First-principles data

* GeSiO4 (P321): rev-vdW-DF2 calculated band gap 3.9 eV
* In4As3Sb (Amm2): PET-OMat-S (machine-learned potential) Debye temperature from elastic wave velocities 215.2 K